With LAK on r²SCAN geometries, we obtain for an H atom (neighbours Zn at 1.64 Å (which has 3 O), Ga at 1.66 Å (4 O), In at 2.23 Å (4 O); nearest O at 2.33 and 2.48 Å) at an O vacancy with one H 3.6 Å away (charge 0; as H on metal; the missing O was bonded to 1 In, 1 Ga and 1 Zn; the metals nearest to the vacant site are In at 1.9 Å, In at 2.0 Å, In at 2.1 Å, In at 3.3 Å and In at 3.8 Å) in amorphous InGaZnO_x (In/Ga/Zn molar ratio 2/1/2) (remark: not checked against measurements; a learned potential made the glass; this form is never the stable one in HSE06) an isotropic ¹H hyperfine coupling of 17.6 MHz, a principal ¹H hyperfine value (smallest in size) of 15.7 MHz, a principal ¹H hyperfine value (middle in size) of 16.7 MHz and a principal ¹H hyperfine value (largest in size) of 20.3 MHz.

With r2SCAN, we obtain for an H atom (neighbours Zn at 1.62 Å (which has 3 O), In at 1.97 Å (6 O); nearest O at 2.52 and 2.67 Å) at an O vacancy holding one H (charge 0; as H on metal; the missing O was bonded to 2 In and 2 Zn; nearest metals In at 2.0 Å, Zn at 2.1 Å, Zn at 2.3 Å, In at 2.6 Å and Zn at 2.7 Å) in amorphous In-Zn-O with In:Zn = 1:3 (remark: not checked against measurements; a learned potential made the glass; it may ionize in a larger cell; this form is never the stable one in HSE06) an isotropic ¹H hyperfine coupling of 14.7 MHz, a principal ¹H hyperfine value (smallest in size) of 13.8 MHz, a principal ¹H hyperfine value (middle in size) of 14.3 MHz and a principal ¹H hyperfine value (largest in size) of 16.1 MHz.

With HSE06 on r²SCAN geometries, we obtain for an H atom (nearest O at 0.966 and 2.48 Å; its O has Ga at 1.94 Å (which has 6 O), In at 2.28 Å (6 O)) at an O vacancy with one H 3.0 Å away (charge 0; as a hydroxyl; the missing O was bonded to 1 In and 2 Ga; the metals nearest to the vacant site are Ga at 1.4 Å, In at 1.7 Å, Ga at 1.7 Å, Ga at 3.3 Å and Ga at 3.4 Å) in amorphous InGaZnO_x (In/Ga/Zn molar ratio 1/4/1) (remark: not checked against measurements; a learned potential made the glass; it may ionize in a larger cell) an isotropic ¹H hyperfine coupling of -0.2 MHz, a principal ¹H hyperfine value (smallest in size) of -0.8 MHz, a principal ¹H hyperfine value (middle in size) of -1.8 MHz and a principal ¹H hyperfine value (largest in size) of 2.0 MHz.

With r2SCAN, we obtain for an H atom (neighbours Ga at 1.74 Å (which has 4 O), Zn at 1.79 Å (4 O); nearest O at 2.45 and 2.48 Å) at an O vacancy holding one H (charge 0; as H on metal; the missing O was bonded to 2 In and 1 Zn; nearest metals In at 2.0 Å, In at 2.0 Å, Zn at 2.2 Å, Ga at 2.9 Å and Ga at 3.0 Å) in a-InGaZnO4 (remark: not checked against measurements; a learned potential made the glass; it may ionize in a larger cell; this form is never the stable one in HSE06) an isotropic ¹H hyperfine coupling of 82.9 MHz, a principal ¹H hyperfine value (smallest in size) of 79.6 MHz, a principal ¹H hyperfine value (middle in size) of 80.1 MHz and a principal ¹H hyperfine value (largest in size) of 89.1 MHz.

With HSE06 on r²SCAN geometries, we obtain for an H that isn't a hydroxyl's at an O vacancy holding one H (charge 0; with one electron trapped on metals) in amorphous In-Ga-O with In:Ga = 1:5 (remark: not checked against measurements; a learned potential made the glass; such forms are almost never the stable ones; some sites may ionize in a larger cell; some sites aren't minima in HSE06; some sites have a separate and much higher structure than the next lower charge's) an isotropic ¹H hyperfine coupling (mean over the 9 sites where it's bonded to 1 In and 1 Ga) of 37 MHz.

Calculations on an H atom (neighbours Zn at 1.63 Å (which has 3 O), Zn at 1.75 Å (3 O); nearest O at 2.62 and 2.75 Å) at an O vacancy holding one H (charge 0; as H on metal; the missing O was bonded to 1 In and 3 Zn; nearest metals Zn at 2.0 Å, Zn at 2.3 Å, Zn at 2.3 Å, In at 2.4 Å and Zn at 2.7 Å) in amorphous In-Zn-O with In:Zn = 1:2 with HSE06 on r²SCAN geometries (remark: not checked against measurements; a learned potential made the glass; it may ionize in a larger cell; this form is never the stable one in HSE06) yield an isotropic ¹H hyperfine coupling of 25.1 MHz, a principal ¹H hyperfine value (smallest in size) of 21.2 MHz, a principal ¹H hyperfine value (middle in size) of 21.6 MHz and a principal ¹H hyperfine value (largest in size) of 32.4 MHz.